r2SCAN gives nickel chromium sulfide (NiCr2S4) (C2/m) (at a temperature of 600 K) a κ_lat (a axis) of 2.2 W/(m K), a lattice thermal conductivity along the b axis of 3.8 W/(m K) and a κ_ph ∥ c of 3.0 W/(m K).
r2SCAN+U gives triple perovskite barium cobalt niobate (at a temperature of 300 K) a lattice thermal conductivity of 4.7 W/(m K), a κ_L (isotopically pure) of 4.7 W/(m K), a κ_ph with boundary scattering for 100 nm grains of 3.5 W/(m K), a phonon thermal diffusivity of 1.9 mm²/s, a C_V of 2.47 MJ/(m³ K) and a heat-capacity-weighted mean anharmonic linewidth relative to frequency (%) of 2.2.